| Formula | Space group | Functional | Result |
|---|---|---|---|
| V3FeIr6 | #11 | r²SCAN | sizes of spin moments (with spin-orbit coupling, Fe) 2.95 μB; net spin moment (with spin-orbit coupling) 0.98 μB per formula unit |
| Fe3Rh4Ir2 | C2/m | r²SCAN | sizes of spin moments (with spin-orbit coupling, Fe) 3.19 μB |
| Tl3ScPu2Se6 | #12 | r²SCAN+rVV10 | sizes of spin moments (with spin-orbit coupling, Pu) 4.63 μB |
| FeCo3Ir | #12 | r²SCAN | sizes of spin moments (with spin-orbit coupling, Fe) 3.01 μB; sizes of spin moments (with spin-orbit coupling, Co) 2.02 μB; sizes of spin moments (with spin-orbit coupling, Ir) 0.79 μB; net spin moment (with spin-orbit coupling) 9.43 μB per formula unit |
| MnPt6In | #225 | r²SCAN | sizes of spin moments (with spin-orbit coupling, Mn) 4.18 μB |
| Ni4Rh3Ir2 | #12 | r²SCAN | sizes of spin moments (with spin-orbit coupling, Ir) 0.30 μB; net spin moment (with spin-orbit coupling) 5.91 μB per formula unit |
| BaNpS3 | Pnma | r²SCAN+rVV10 | sizes of spin moments (with spin-orbit coupling, Np) 2.74 μB; net spin moment (with spin-orbit coupling) 2.87 μB per formula unit |
| CoNi5Pt2 | #139 | r²SCAN | sizes of spin moments (with spin-orbit coupling, Co) 2.16 μB; sizes of spin moments (with spin-orbit coupling, Ni) 0.81 μB; sizes of spin moments (with spin-orbit coupling, Pt) 0.25 μB; net spin moment (with spin-orbit coupling) 6.24 μB per formula unit |
| Ce2HfTaN5 | #36 | r²SCAN | sizes of spin moments (with spin-orbit coupling, Ce) 0.73 μB |
| HfFe3Co8Ga4 | #166 | r²SCAN | sizes of spin moments (with spin-orbit coupling, Hf) 0.18 μB; sizes of spin moments (with spin-orbit coupling, Fe) 2.98 μB; net spin moment (with spin-orbit coupling) 16.39 μB per formula unit |
| Cs2WI6 | #225 | r²SCAN+U+rVV10 | sizes of spin moments (with spin-orbit coupling, W) 1.57 μB |
| VAu6In | #123 | r²SCAN | sizes of spin moments (with spin-orbit coupling, V) 2.64 μB |
| FeTe6O13 | #2 | r²SCAN+U | sizes of spin moments (with spin-orbit coupling, Fe) 3.48 μB |
| Cs3Bi3NpSe8 | #166 | r²SCAN+rVV10 | sizes of spin moments (with spin-orbit coupling, Np) 2.91 μB |
| FePt2Zn | #123 | r²SCAN | sizes of spin moments (with spin-orbit coupling, Fe) 3.34 μB; sizes of spin moments (with spin-orbit coupling, Pt) 0.24 μB; net spin moment (with spin-orbit coupling) 3.70 μB per formula unit |
| Gd3ONTe2 | #62 | r²SCAN | sizes of spin moments (with spin-orbit coupling, Gd) 6.80 μB |